First-principles data

| compound | symmetry | system | theory | remark | result |
|---|---|---|---|---|---|
| added aluminum atom in sp²-hybridized amorphous BN | - | charge state +3, E_F at midgap, averaged over the lowest-energy site of each cell | PBEsol on r2SCAN geometries | not checked against measurements; the glass is a bond-switching model; the glass settled further in some cells; charge or spin leaves the guest in some cells; an electronic state is unsure; this method may prefer other sites | E_sol (ref. bulk Al) 1.25 eV; solution energy relative to an isolated Al atom -2.56 eV |
| Ru | Fm-3m | in tension along [221], other stresses relaxed | DFT-r2SCAN | - | ρv² of the slowest elastic wave at 2.5% elongation 115.6 GPa |
| amorphous In-Zn oxide (In:Zn = 1:1) | - | O atom (bonded to 3 In and 1 Zn; 3.57 Å from the defect) at an O vacancy holding one H (charge -1; as H on metal; the missing O was bonded to 1 In and 3 Zn; nearest metals Zn at 2.2 Å, Zn at 2.2 Å, Zn at 2.2 Å, In at 2.3 Å and Zn at 2.7 Å) | DFT-r2SCAN | such values missed their lab check; a learned potential made the glass; it may ionize in a larger cell; metals trap two of the electrons, and in HSE06 such forms are almost never as stable as charge +1 | ¹⁷O quadrupolar coupling constant C_Q 2.17 MHz; η (EFG) 0.30 |
| surface reaction SiCl4* → SiCl3* + Cl* on the silicon-terminated (111) face of C54-phase TiSi2 at an initial N(CH3)2 coverage of 3.7 per nm² | - | supercell area of 1.36 nm² | harmonic transition-state theory on optB88-vdW//rev-vdW-DF2 | the same calculation in rev-vdW-DF2 missed its lab check on clean surfaces' barriers; the barrier may be too high, as the path starts above the reactants' lowest state; may be too fast, as any rise to the separated fragments isn't counted | log10 of the forward rate constant in s⁻¹ at 200 °C 1.2; log10 of the forward rate constant in s⁻¹ at 300 °C 3.3; log10 of the forward rate constant in s⁻¹ at 400 °C 4.7; log₁₀ of the reaction probability per gas-surface collision at 300 °C, without blocking by the layer -8.5 |